Simulation summary

4H-SiC, strontium replacing silicon, 4H polytype, quasicubic silicon site, -2 charge state, defect density 1 × 10²⁰ cm⁻³, without phonon-electron scattering, orientational average by PBEsol (partly with r²SCAN force constants) + T-matrix and Boltzmann transport (remark: the same calculation in r2SCAN missed its lab check on dopants that give free carriers; may not be converged in the phonon mesh; from a small supercell, whose images affect the defect strongly) -> lattice thermal conductivity at room temperature with defect scattering from the mass difference only 194 W m⁻¹ K⁻¹